Q: What does SevenNet-l3i5 (machine-learned potential) give for Ga5P4As in R3m, No. 160 (+1.6% [1-100] uniaxial strain, lateral dimensions fixed)?
A: The energy relative to the unstrained structure is 2.121 meV/atom and the σ_uniaxial (tensile > 0) is 1.970 GPa.